Relaxed structures from a DFT study of C on Al's site in Al2O3 (R-3c)

They can include metastable forms and reference structures, such as a clean host or a free molecule. Learned potentials proposed many of the starting structures, and made any amorphous part.

A periodic cell (Al75CO114, charge -2, net moment 1 μB), relaxed in HSE06:
190
Lattice="4.7596 10.9917 -4.3321 7.1393 -9.6178 -4.3321 -11.8989 -1.374 -4.3321" pbc="T T T"
O 0.793 -1.378 -11.751
Al -0.011 0.016 -11.037
Al 0.01 -2.743 -10.788
Al -2.383 1.361 -10.596
Al 2.379 1.381 -10.582
O 6.202 -0.005 -9.751
O 1.646 2.866 -9.752
O -0.904 4.114 -9.75
O -3.067 5.353 -9.756
O -3.115 -5.395 -9.739
O -0.925 -4.129 -9.73
O -3.142 -2.874 -9.692
O 1.668 -2.871 -9.721
O 4.027 -1.26 -9.743
O -0.721 -1.246 -9.715
O -3.298 -0.013 -9.741
O 1.476 0.052 -9.682
O -0.733 1.276 -9.739
O 4.034 1.264 -9.75
O -3.103 2.848 -9.744
C -5.523 6.778 -9.523
Al -4.756 -5.492 -8.904
Al 0.003 -5.479 -8.919
Al -2.359 -1.39 -8.915
Al 2.363 -1.379 -8.912
Al 7.165 -1.357 -8.895
Al -4.775 2.728 -8.893
Al 0.002 2.742 -8.898
Al 4.75 2.75 -8.907
Al -2.397 6.875 -8.904
Al -4.764 -8.246 -8.432
Al -2.368 -4.119 -8.428
Al 2.372 -4.112 -8.419
Al 9.655 -0.082 -8.418
Al -4.746 -0.01 -8.432
Al -0.002 -0.012 -8.419
Al 4.758 -0.01 -8.425
Al -2.376 4.118 -8.42
Al 2.372 4.112 -8.439
Al -4.813 8.27 -8.294
O -3.832 -9.604 -7.579
O -6.403 -8.36 -7.583
O -1.652 -8.349 -7.586
O -4.036 -6.759 -7.586
O 0.722 -6.757 -7.583
O -6.216 -5.496 -7.578
O -1.461 -5.496 -7.577
O 3.308 -5.487 -7.569
O -4.032 -4.239 -7.573
O 0.728 -4.234 -7.563
O 5.491 -4.233 -7.573
O -6.413 -2.635 -7.578
O -1.653 -2.636 -7.564
O 3.115 -2.638 -7.564
O 7.858 -2.65 -7.564
O -3.838 -1.375 -7.57
O 0.927 -1.375 -7.562
O 5.679 -1.375 -7.575
O -6.4 -0.111 -7.584
O -1.651 -0.11 -7.569
O 3.115 -0.121 -7.571
O 7.881 -0.125 -7.582
O -4.028 1.479 -7.582
O 0.722 1.488 -7.572
O 5.496 1.47 -7.585
O 10.235 1.503 -7.559
O -1.456 2.749 -7.583
O 3.295 2.723 -7.612
O -6.213 2.756 -7.584
O 8.054 2.752 -7.573
O -4.01 4.002 -7.57
O 0.725 4.005 -7.584
O 5.485 3.987 -7.598
O -1.638 5.606 -7.583
O 3.088 5.579 -7.637
O 0.919 6.872 -7.582
O -1.648 8.142 -7.588
O -4.015 9.753 -7.573
O 10.369 -1.381 -7.458
O -6.335 5.538 -7.485
O -3.795 6.877 -7.546
Al -7.135 1.392 -6.759
Al 7.16 1.352 -6.755
Al -7.092 -6.898 -6.735
Al -2.384 -6.865 -6.747
Al 2.376 -6.865 -6.749
Al -4.753 -2.75 -6.736
Al -0.004 -2.748 -6.724
Al 4.765 -2.748 -6.735
Al 9.529 -2.75 -6.722
Al -2.378 1.375 -6.741
Al 2.378 1.37 -6.749
Al 4.704 5.447 -6.716
Al -4.744 5.489 -6.706
Al 0.01 5.501 -6.734
Al -2.375 9.619 -6.732
Al 2.346 -9.606 -6.264
Al -4.756 -5.489 -6.256
Al -0.007 -5.497 -6.263
Al 4.756 -5.5 -6.251
Al -7.12 -1.361 -6.253
Al -2.378 -1.374 -6.255
Al 2.378 -1.372 -6.26
Al 7.154 -1.381 -6.26
Al 4.777 2.71 -6.266
Al -9.516 2.751 -6.269
Al -4.764 2.752 -6.259
Al 0.002 2.753 -6.257
Al 7.205 6.702 -6.315
Al -2.37 6.87 -6.25
Al 2.405 6.879 -6.22
O 5.307 8.321 -5.634
O 3.916 -9.669 -5.431
O 1.625 -8.12 -5.429
O 6.411 -8.088 -5.423
O -0.929 -6.877 -5.432
O 3.833 -6.875 -5.419
O -3.117 -5.606 -5.427
O 1.653 -5.615 -5.428
O 6.408 -5.592 -5.415
O -5.496 -4.006 -5.416
O -0.729 -4.01 -5.412
O 4.025 -4.01 -5.402
O -8.08 -2.75 -5.44
O -3.303 -2.75 -5.41
O 1.459 -2.745 -5.409
O 6.208 -2.748 -5.407
O -10.244 -1.508 -5.428
O -5.487 -1.483 -5.415
O -0.728 -1.488 -5.41
O 4.026 -1.489 -5.399
O -7.87 0.109 -5.418
O -3.115 0.116 -5.427
O 1.648 0.117 -5.418
O 6.414 0.099 -5.415
O 3.838 1.35 -5.432
O -10.436 1.375 -5.417
O -5.686 1.368 -5.423
O -0.921 1.385 -5.427
O -7.865 2.633 -5.415
O -3.106 2.637 -5.417
O 1.653 2.638 -5.419
O 6.425 2.605 -5.417
O 4.033 4.111 -5.433
O -5.457 4.207 -5.364
O -0.738 4.231 -5.414
O 6.23 5.426 -5.44
O -3.283 5.493 -5.402
O 1.427 5.481 -5.42
O 3.926 6.5 -5.445
O -0.729 6.767 -5.409
O 1.645 8.352 -5.412
Al 4.749 -8.29 -4.588
Al -2.376 -4.129 -4.551
Al 2.359 -4.127 -4.593
Al -9.522 -0.001 -4.575
Al -4.756 0.005 -4.574
Al -0.011 0.006 -4.569
Al 4.771 0.003 -4.582
Al -2.379 4.124 -4.566
Al 2.418 4.14 -4.59
Al 2.377 -6.892 -4.107
Al 0.002 -2.761 -4.052
Al 4.755 -2.752 -4.086
Al -4.752 -2.747 -4.085
Al -7.144 1.384 -4.102
Al -2.388 1.385 -4.105
Al 2.372 1.4 -4.114
Al 0.007 5.494 -4.091
Al 4.76 5.626 -4.092
O 3.151 -5.413 -3.273
O 0.941 -4.186 -3.285
O -4.04 -1.252 -3.259
O 0.757 -1.24 -3.272
O -6.226 0.005 -3.254
O -1.467 0.029 -3.307
O 3.326 0.041 -3.273
O -4.049 1.282 -3.279
O 0.733 1.27 -3.251
O -1.655 2.867 -3.252
O -1.649 -2.857 -3.234
O 3.09 -2.853 -3.226
O 3.108 2.85 -3.245
O 0.919 4.116 -3.249
O 3.103 5.362 -3.232
Al 2.432 -1.277 -2.47
Al -2.391 -1.322 -2.373
Al 0 2.751 -2.41
Al -0.032 0.003 -1.901
O -1.108 -1.123 -1.112

A periodic cell (Al75CO114, charge -1), relaxed in HSE06:
190
Lattice="4.7596 10.9917 -4.3321 7.1393 -9.6178 -4.3321 -11.8989 -1.374 -4.3321" pbc="T T T"
Al -0.01 -0.007 -11.069
Al -2.378 -4.123 -10.895
Al 0.001 -2.75 -10.626
Al -2.389 1.359 -10.581
Al 2.37 1.354 -10.588
O -3.141 -5.464 -9.878
O -0.835 -4.113 -9.878
O -3.158 -2.791 -9.878
O 1.666 -2.857 -9.762
O 4.026 -1.259 -9.751
O 6.205 0.001 -9.756
O -3.094 5.384 -9.751
O -0.743 -1.296 -9.717
O -3.307 -0.009 -9.742
O 1.446 -0.019 -9.747
O -0.741 1.238 -9.737
O 4.023 1.263 -9.747
O 1.646 2.81 -9.733
O -3.113 2.853 -9.746
O -0.935 4.09 -9.738
Al -4.62 -5.483 -8.946
Al -0.079 -5.384 -8.946
Al -2.435 -1.501 -8.946
Al 2.377 -1.386 -8.909
Al 7.158 -1.385 -8.919
Al -4.767 2.746 -8.903
Al 0 2.714 -8.889
Al 4.753 2.75 -8.904
Al -2.372 6.875 -8.904
Al -4.759 -8.235 -8.437
Al 2.374 -4.128 -8.437
Al -4.749 -0.005 -8.437
Al -0.025 -0.042 -8.424
Al 4.761 -0.006 -8.428
Al 9.518 -0.023 -8.424
Al -2.382 4.11 -8.421
Al 2.366 4.123 -8.374
Al -4.762 8.246 -8.428
O -3.843 -9.618 -7.581
O -6.403 -8.357 -7.579
O -1.666 -8.33 -7.576
O -4.021 -6.752 -7.578
O 0.663 -6.708 -7.56
O -6.137 -5.464 -7.56
O 3.302 -5.491 -7.579
O 0.721 -4.231 -7.578
O 5.497 -4.237 -7.578
O -6.378 -2.635 -7.576
O 3.114 -2.644 -7.581
O 7.859 -2.627 -7.613
O -3.834 -1.385 -7.578
O 0.91 -1.402 -7.576
O 5.67 -1.377 -7.583
O 10.457 -1.37 -7.613
O -1.66 -0.196 -7.56
O -6.404 -0.106 -7.581
O 3.102 -0.12 -7.584
O 7.839 -0.083 -7.642
O -4.033 1.48 -7.579
O 0.713 1.451 -7.577
O 5.482 1.488 -7.588
O 10.243 1.48 -7.578
O -1.468 2.722 -7.583
O 3.299 2.739 -7.581
O 8.064 2.75 -7.58
O -6.216 2.755 -7.578
O -4.027 4.008 -7.58
O 0.711 3.971 -7.556
O 5.494 4.01 -7.592
O -6.368 5.619 -7.642
O -1.65 5.603 -7.592
O 3.126 5.596 -7.598
O -3.828 6.875 -7.588
O 0.907 6.862 -7.598
O -6.404 8.144 -7.583
O -1.655 8.14 -7.581
O -4.032 9.74 -7.584
O -1.615 -5.3 -7.454
O -3.779 -4.195 -7.454
O -1.74 -2.873 -7.454
C -2.378 -4.123 -6.983
Al -7.123 -6.873 -6.739
Al -2.417 -6.896 -6.685
Al 2.377 -6.856 -6.739
Al 0.044 -2.769 -6.685
Al 4.772 -2.755 -6.737
Al -4.761 -2.702 -6.685
Al -7.137 1.386 -6.737
Al -2.388 1.362 -6.739
Al 2.371 1.365 -6.74
Al 7.139 1.367 -6.748
Al -4.762 5.5 -6.748
Al 0.003 5.497 -6.741
Al 4.759 5.495 -6.741
Al -2.379 9.631 -6.74
Al 2.382 6.869 -6.358
Al -7.149 -1.355 -6.256
Al 2.404 -1.375 -6.256
Al 7.143 -1.375 -6.294
Al -9.518 2.749 -6.294
Al 4.761 2.744 -6.258
Al -2.381 6.871 -6.258
Al 2.381 -9.611 -6.246
Al -4.783 -5.531 -6.222
Al 0.044 -5.501 -6.222
Al 4.78 -5.499 -6.249
Al -2.395 -1.336 -6.222
Al -0.004 2.743 -6.246
Al -4.765 2.764 -6.249
Al 7.148 6.866 -6.246
O 1.455 5.495 -5.45
O 4.035 6.754 -5.45
O 1.654 8.359 -5.45
O 4.037 -9.718 -5.422
O 1.646 -8.121 -5.419
O 6.412 -8.136 -5.418
O -0.934 -6.865 -5.419
O 3.847 -6.873 -5.414
O 1.687 -5.605 -5.406
O 6.423 -5.61 -5.409
O -5.475 -4.002 -5.419
O 4.061 -4.011 -5.405
O -8.054 -2.741 -5.415
O 1.505 -2.73 -5.401
O 6.256 -2.746 -5.385
O -10.239 -1.482 -5.419
O -5.525 -1.456 -5.401
O -0.725 -1.501 -5.419
O 4.056 -1.489 -5.415
O -7.876 0.132 -5.415
O -3.126 0.139 -5.406
O 1.656 0.103 -5.415
O 6.403 0.12 -5.43
O -10.443 1.36 -5.43
O -5.694 1.398 -5.405
O -0.927 1.362 -5.419
O 3.839 1.365 -5.419
O -3.108 2.644 -5.414
O 1.659 2.623 -5.424
O 6.41 2.637 -5.418
O -7.887 2.666 -5.385
O -5.49 4.243 -5.41
O -0.74 4.231 -5.422
O 4.038 4.223 -5.426
O -3.298 5.497 -5.418
O 6.227 5.485 -5.422
O -0.739 6.758 -5.426
O 6.42 8.366 -5.424
O 3.845 9.627 -5.426
O -3.2 -5.741 -5.324
O -0.565 -4.026 -5.324
O -3.368 -2.601 -5.324
Al -2.378 -4.123 -4.891
Al 4.767 -8.252 -4.571
Al 2.411 -4.108 -4.557
Al -9.525 0.009 -4.577
Al -4.786 0.018 -4.557
Al 0.004 -0.009 -4.572
Al 4.774 0.001 -4.577
Al -2.374 4.13 -4.571
Al 2.382 4.141 -4.587
Al 4.744 8.234 -4.587
Al 2.393 -6.868 -4.089
Al 4.811 -2.751 -4.092
Al -7.16 1.417 -4.092
Al -2.386 1.382 -4.089
Al 2.386 1.376 -4.096
Al 0.023 5.504 -4.092
Al 4.744 5.509 -4.092
Al 0.008 -2.763 -4.042
Al -4.748 -2.736 -4.042
O 3.139 -5.383 -3.251
O -1.647 -2.842 -3.266
O -1.458 0.002 -3.26
O 3.315 -0.004 -3.251
O -4.045 1.285 -3.251
O 0.732 1.253 -3.256
O 3.119 2.849 -3.251
O 0.914 4.08 -3.31
O 3.108 5.369 -3.281
O 0.968 -4.12 -3.224
O 3.148 -2.859 -3.245
O 0.74 -1.262 -3.248
O -4.053 -1.227 -3.224
O -6.236 0.031 -3.245
O -1.651 2.858 -3.248
Al -2.377 -1.377 -2.409
Al 2.394 -1.38 -2.407
Al 0.008 2.749 -2.416
Al 0.005 0.001 -1.926

A periodic cell (Al75CO114, charge +1), relaxed in HSE06:
190
Lattice="4.7596 10.9917 -4.3321 7.1393 -9.6178 -4.3321 -11.8989 -1.374 -4.3321" pbc="T T T"
Al -0.007 -0.006 -11.07
Al -0.015 -2.743 -10.575
Al -2.38 1.36 -10.575
Al 2.368 1.379 -10.59
O -0.904 -4.166 -9.795
O -3.104 -2.873 -9.767
O -0.722 -1.25 -9.767
O -3.319 0.001 -9.767
O -0.702 1.301 -9.795
O 1.659 2.884 -9.755
O -0.911 4.154 -9.755
O -3.098 5.398 -9.756
O -3.111 -5.392 -9.743
O 1.648 -2.874 -9.742
O 4.017 -1.269 -9.74
O 1.463 0.003 -9.743
O 6.203 -0.007 -9.741
O 4.021 1.262 -9.744
O -3.097 2.865 -9.742
Al -4.76 -5.482 -8.904
Al 0.01 -5.511 -8.927
Al 2.365 -1.381 -8.904
Al 7.131 -1.377 -8.89
Al -4.749 2.74 -8.904
Al 4.762 2.746 -8.902
Al 0.005 2.765 -8.927
Al -2.382 6.875 -8.913
Al -2.381 -1.374 -8.739
Al -2.367 -4.121 -8.453
Al -4.767 -0.013 -8.453
Al -0.01 0.011 -8.453
Al -4.759 -8.233 -8.407
Al 2.387 -4.137 -8.437
Al 4.747 -0.004 -8.407
Al 9.518 0 -8.383
Al -2.373 4.137 -8.437
Al 2.387 4.113 -8.425
Al -4.762 8.238 -8.422
O -1.592 -2.71 -7.696
O -3.933 -1.389 -7.696
O -1.619 -0.022 -7.696
O -3.833 -9.617 -7.589
O -1.652 -8.357 -7.581
O -6.413 -8.344 -7.59
O 0.741 -6.781 -7.588
O -4.028 -6.737 -7.575
O -6.215 -5.47 -7.576
O -1.441 -5.51 -7.59
O 3.313 -5.52 -7.601
O 0.748 -4.273 -7.591
O -4.014 -4.2 -7.552
O 5.478 -4.225 -7.586
O -6.456 -2.635 -7.591
O 3.082 -2.646 -7.576
O 7.861 -2.64 -7.59
O 0.882 -1.375 -7.552
O 5.67 -1.381 -7.59
O 10.447 -1.379 -7.59
O -6.434 -0.121 -7.59
O 3.086 -0.118 -7.575
O 7.858 -0.116 -7.59
O -4.012 1.452 -7.552
O 0.73 1.509 -7.59
O 5.483 1.491 -7.589
O 10.247 1.495 -7.59
O -6.203 2.733 -7.575
O 3.302 2.749 -7.581
O -1.436 2.785 -7.591
O 8.06 2.755 -7.59
O -4.012 3.993 -7.576
O 0.74 4.034 -7.588
O 5.492 4.006 -7.584
O -6.401 5.602 -7.59
O -1.638 5.63 -7.601
O 3.121 5.605 -7.569
O -3.842 6.858 -7.586
O 0.947 6.909 -7.62
O -6.406 8.129 -7.59
O -1.692 8.139 -7.568
O -4.039 9.727 -7.584
Al -0.053 -2.809 -6.853
Al -4.788 -2.673 -6.853
Al -2.303 1.36 -6.853
Al -7.124 -6.866 -6.747
Al -2.372 -6.863 -6.748
Al 2.385 -6.884 -6.748
Al 4.746 -2.735 -6.747
Al 9.515 -2.74 -6.738
Al -7.139 1.362 -6.748
Al 2.367 1.378 -6.748
Al 7.146 1.372 -6.738
Al -4.766 5.479 -6.746
Al 0.007 5.509 -6.748
Al 4.771 5.466 -6.711
Al -2.413 9.621 -6.711
Al -4.74 -5.461 -6.261
Al 0.007 -5.512 -6.272
Al 4.76 -5.483 -6.255
Al -7.159 -1.374 -6.272
Al 2.338 -1.373 -6.261
Al -4.742 2.712 -6.261
Al 4.759 2.736 -6.258
Al -9.511 2.754 -6.258
Al 0.008 2.763 -6.272
Al -2.394 6.865 -6.255
Al 7.148 6.861 -6.255
Al 2.371 -9.633 -6.22
Al 7.149 -1.365 -6.242
Al 2.395 6.871 -6.22
O 6.361 0.117 -5.463
O 4.025 -9.731 -5.408
O 1.655 -8.133 -5.427
O 6.409 -8.118 -5.409
O -0.916 -6.864 -5.412
O 3.837 -6.876 -5.436
O -3.086 -5.564 -5.414
O 1.652 -5.605 -5.422
O 6.409 -5.594 -5.408
O -0.724 -3.985 -5.411
O 4.011 -4.006 -5.424
O -5.407 -3.943 -5.407
O -8.063 -2.752 -5.422
O 1.356 -2.71 -5.407
O 6.204 -2.74 -5.41
O -3.031 -2.488 -5.365
O -10.253 -1.49 -5.427
O -5.471 -1.504 -5.411
O 3.995 -1.491 -5.423
C -2.381 -1.374 -5.39
O -1.092 -1.379 -5.365
O -3.022 -0.255 -5.365
O -7.868 0.102 -5.412
O 1.6 0.111 -5.414
O -5.658 1.331 -5.414
O -10.439 1.381 -5.412
O -0.949 1.367 -5.411
O 3.81 1.369 -5.422
O -3.093 2.531 -5.407
O -7.853 2.616 -5.422
O 1.64 2.64 -5.412
O 6.403 2.641 -5.411
O -5.468 4.207 -5.423
O -0.734 4.235 -5.422
O 4.034 4.226 -5.412
O -3.298 5.478 -5.424
O 1.454 5.501 -5.427
O 6.228 5.489 -5.408
O -0.726 6.762 -5.436
O 4.042 6.751 -5.409
O 1.653 8.353 -5.408
O 6.403 8.357 -5.436
O 3.836 9.622 -5.408
Al 4.758 -8.236 -4.558
Al 2.374 -4.125 -4.581
Al -9.525 -0.002 -4.57
Al 4.74 -0.003 -4.594
Al -2.376 4.12 -4.581
Al 2.378 4.126 -4.57
Al 4.764 8.239 -4.558
Al -2.311 -4.165 -4.515
Al -4.834 -0.039 -4.515
Al 0.001 0.082 -4.515
Al 2.384 -6.868 -4.09
Al 4.741 -2.749 -4.104
Al -7.153 1.37 -4.093
Al 2.381 1.386 -4.093
Al -0.006 5.499 -4.09
Al 4.767 5.488 -4.074
Al 0.038 -2.821 -4.028
Al -4.844 -2.746 -4.028
Al -2.338 1.445 -4.028
O 3.119 -5.381 -3.254
O 3.08 -2.859 -3.269
O 0.68 -1.259 -3.288
O 3.274 -0.001 -3.256
O -4.012 1.219 -3.288
O 0.922 4.129 -3.252
O 3.104 5.378 -3.257
O 0.934 -4.159 -3.236
O -1.62 -2.857 -3.223
O -4.047 -1.292 -3.223
O -6.228 -0.011 -3.237
O -1.478 0.027 -3.223
O 0.722 1.275 -3.237
O -1.627 2.89 -3.236
O 3.105 2.86 -3.249
Al 2.363 -1.373 -2.415
Al 0.017 2.774 -2.379
Al -2.381 -1.374 -2.34
Al -0.011 0.014 -1.888

A periodic cell (Al75CO114, charge +2, net moment 1 μB), relaxed in HSE06:
190
Lattice="4.7596 10.9917 -4.3321 7.1393 -9.6178 -4.3321 -11.8989 -1.374 -4.3321" pbc="T T T"
O -1.274 0.01 -11.954
O 0.664 -1.101 -11.9
C 0.01 0.012 -11.909
O 0.665 1.126 -11.917
Al 2.481 1.395 -10.562
Al -0.081 -2.732 -10.482
Al -2.315 1.431 -10.471
O 1.632 -2.815 -9.783
O -3.25 -0.004 -9.775
O 4.086 1.268 -9.751
O 1.641 2.819 -9.785
O -3.119 -5.403 -9.743
O -0.942 -4.153 -9.738
O -3.104 -2.878 -9.744
O 4.053 -1.263 -9.74
O 6.245 -0.003 -9.746
O -3.119 2.892 -9.733
O -0.934 4.131 -9.738
O -3.118 5.404 -9.74
O -0.727 -1.333 -9.61
O 1.63 0.052 -9.561
O -0.767 1.312 -9.619
Al -4.766 -5.484 -8.906
Al -0.011 -5.509 -8.895
Al -2.375 -1.393 -8.878
Al 7.144 -1.391 -8.906
Al -0.009 2.748 -8.88
Al -4.763 2.76 -8.893
Al 4.787 2.757 -8.889
Al -2.364 6.87 -8.907
Al 2.434 -1.464 -8.84
Al -4.827 -8.193 -8.479
Al 9.521 -0.083 -8.482
Al -0.071 -0.002 -8.481
Al -4.681 8.281 -8.483
Al 2.371 -4.153 -8.419
Al -2.387 -4.136 -8.406
Al -4.744 0.005 -8.424
Al 4.799 0.008 -8.428
Al -2.387 4.132 -8.401
Al 2.387 4.111 -8.424
O -6.408 -8.385 -7.576
O -1.726 -8.405 -7.604
O -4.049 -6.797 -7.583
O 0.722 -6.77 -7.573
O -6.221 -5.504 -7.585
O -1.464 -5.519 -7.578
O 3.297 -5.499 -7.583
O -4.038 -4.257 -7.578
O 0.721 -4.239 -7.587
O 5.486 -4.228 -7.584
O 3.113 -2.658 -7.576
O -6.405 -2.637 -7.591
O 7.877 -2.638 -7.585
O -3.842 -1.378 -7.586
O 0.941 -1.379 -7.561
O 5.699 -1.366 -7.579
O 10.475 -1.359 -7.578
O -6.4 -0.106 -7.596
O 3.109 -0.093 -7.618
O 7.919 -0.112 -7.585
O -4.029 1.498 -7.585
O 0.73 1.476 -7.571
O 5.522 1.487 -7.579
O 3.315 2.739 -7.591
O 8.169 2.707 -7.587
O -6.218 2.765 -7.573
O -4.047 4.034 -7.572
O 0.735 4.004 -7.589
O 5.511 4.003 -7.573
O -1.663 5.623 -7.574
O 3.113 5.592 -7.59
O -6.424 5.714 -7.588
O -3.859 6.913 -7.581
O 0.922 6.858 -7.587
O -1.649 8.137 -7.588
O -4.055 9.757 -7.569
O -1.678 -2.67 -7.538
O -1.673 -0.123 -7.541
O -1.47 2.783 -7.533
Al -7.123 1.378 -6.75
Al -7.144 -6.857 -6.723
Al -2.4 -6.872 -6.74
Al 2.374 -6.868 -6.735
Al -4.75 -2.755 -6.742
Al 9.512 -2.764 -6.727
Al -0.01 -2.748 -6.746
Al 4.769 -2.74 -6.734
Al -2.381 1.378 -6.734
Al 2.369 1.387 -6.737
Al 7.186 1.373 -6.736
Al -4.774 5.528 -6.742
Al -0.003 5.486 -6.741
Al 4.761 5.48 -6.741
Al -2.344 9.609 -6.736
Al 4.752 -5.469 -6.281
Al -7.103 -1.38 -6.29
Al 7.153 -1.375 -6.252
Al -9.524 2.741 -6.254
Al -0.005 2.744 -6.252
Al 4.779 2.735 -6.251
Al -4.755 2.765 -6.251
Al 2.363 6.841 -6.286
Al -2.371 6.871 -6.254
Al 2.405 -9.618 -6.25
Al -4.771 -5.502 -6.25
Al -0.007 -5.502 -6.249
Al -2.381 -1.373 -6.247
Al 2.349 -1.386 -6.229
Al 7.136 6.88 -6.246
O 4.086 -9.735 -5.373
O 1.684 -8.136 -5.394
O 6.39 -8.136 -5.427
O -0.925 -6.897 -5.425
O 3.83 -6.834 -5.423
O -3.112 -5.631 -5.422
O 1.644 -5.614 -5.408
O 6.401 -5.604 -5.426
O -5.488 -4.01 -5.418
O -0.726 -4.024 -5.409
O 4.028 -4.002 -5.411
O -3.306 -2.753 -5.407
O 1.454 -2.762 -5.401
O -8.051 -2.733 -5.425
O 6.214 -2.743 -5.417
O -10.235 -1.457 -5.427
O -5.479 -1.486 -5.417
O -0.727 -1.496 -5.406
O 4.025 -1.476 -5.432
O -7.822 0.104 -5.432
O -3.113 0.114 -5.4
O 1.659 0.114 -5.411
O 6.436 0.119 -5.424
O -10.464 1.339 -5.379
O -5.675 1.385 -5.412
O -0.926 1.377 -5.404
O 3.844 1.369 -5.427
O -7.879 2.614 -5.4
O -3.118 2.641 -5.405
O 1.655 2.635 -5.411
O 6.441 2.642 -5.423
O -0.725 4.239 -5.408
O 4.042 4.219 -5.411
O -5.508 4.254 -5.42
O -3.32 5.51 -5.416
O 1.458 5.485 -5.416
O 6.208 5.517 -5.394
O 4.006 6.72 -5.428
O -0.723 6.756 -5.417
O 1.663 8.34 -5.427
O 6.393 8.4 -5.372
O 3.867 9.59 -5.427
Al -9.431 0.006 -4.671
Al 4.726 -8.171 -4.633
Al -2.379 -4.135 -4.589
Al 2.378 -4.131 -4.568
Al -4.756 0.002 -4.574
Al -0.003 -0.002 -4.603
Al 4.775 0.003 -4.593
Al -2.382 4.126 -4.586
Al 2.387 4.118 -4.577
Al 4.719 8.16 -4.643
Al 2.394 -6.869 -4.079
Al 0.001 -2.759 -4.099
Al 4.757 -2.751 -4.092
Al -4.75 -2.75 -4.097
Al -7.119 1.375 -4.097
Al -2.385 1.376 -4.096
Al 2.386 1.374 -4.1
Al 0.003 5.49 -4.094
Al 4.758 5.493 -4.084
O -1.647 -2.875 -3.252
O 0.735 -1.261 -3.253
O 3.313 0.006 -3.256
O 0.729 1.262 -3.253
O -1.659 2.864 -3.252
O 3.11 -5.388 -3.239
O 0.925 -4.118 -3.225
O 3.106 -2.858 -3.239
O -4.026 -1.261 -3.236
O -6.216 0.003 -3.248
O -1.454 -0.006 -3.25
O -4.023 1.257 -3.224
O 3.107 2.853 -3.234
O 0.928 4.115 -3.24
O 3.115 5.383 -3.244
Al -2.369 -1.391 -2.443
Al 2.389 -1.363 -2.445
Al -0.012 2.747 -2.444
Al 0.001 -0.002 -1.984
